First-principles data

crystal & space group & functional & remark & result \\
\hline
YFe2Ge2 & I4/mmm & DFT-PBEsol & doubtful & total magnetic moment per atom 0.21 μB per atom \\
Au-Ga-Al compound Au2GaAl2 & Cmc21, No. 36 & SevenNet-l3i5 (machine-learned potential) & doubtful: it relaxed to a cell whose proportions differ from the given one's by over 8% & B0 73 GPa \\